DFT results

formula  symmetry  system  functional  remark  workfunction [eV]  experimental value
Pd6InBi2 (10-10) surface  P-62m  film 13.0 angstroms in thickness  DFT-PBEsol  -  4.43  -
Au5Cu (10-10) surface  P-62m  film 4.2 angstroms in thickness  WC  doubtful  5.37  -
nickel monosilicide (NiSi)  Pmmn  (010) face, film 9.8 angstroms in thickness  r2SCAN+rVV10  -  5.05  NiSi (Pnma): work function 4.82 eV
TiNb2Mo3 (010) surface  Cmm2  film 4.5 angstroms in thickness  DFT-PBEsol  -  4.55  -
Gd2Au2Sn (100) surface  P4/mbm  film 3.9 angstroms in thickness  HSE03  -  3.66  -
ZrAuCu  P-6m2  (11-20) surface, 11.2 Å film  r2SCAN+SOC  -  4.32  -
LaSn (001) surface  Cmcm  film 8.8 angstroms in thickness  DFT-PBEsol  -  3.12  -
MgLaAgIn  F-43m  (110) surface, 7.7 Å film  DFT-PBEsol  -  3.54  -
CrZn4 (110) surface  I4/m  film 8.4 angstroms in thickness  DFT-PBEsol  -  4.19  -
RhSn4  I41/acd  (001) surface, 17.4 Å film  vdW-DF3-opt2  -  4.55  -
Co2Ni3  I4/mmm  (001) surface, 17.5 Å film  r2SCAN+rVV10  -  4.64  -
AgZnGa (11-20) surface  P3m1  film 8.8 angstroms in thickness  DFT (r2SCAN)  -  4.32  -